DFT results

[TM] monoclinic Ti5SeS3 (Cm, monoclinic) (remark: doubtful: it includes the strain energy of another functional's geometry): formation energy referenced to the I4/m phases of Ti5Se4 and Ti5S4 = 1.409 meV/atom